DFT results

- triclinic Te₃SeO₈ (space group P1̄), wavelength: 532: HSE06 with independent particles, at 532 nm HSE06 refractive index at 532 nm (for photon energies below the direct gap) 2.20, birefringence Δn at 532 nm from the HSE06 band structure (for a photon energy below the direct gap) 0.077